Calculated properties

Task: estimate the r2SCAN result for orthorhombic Ca2Pd4Bi3 in Cmce.
Answer: states at the Fermi level 0.34 per eV per atom

Q: What does r2SCAN give for tetragonal CaAuZn2Si in I4mm?
A: The states at the Fermi level is 0.28 per eV per atom.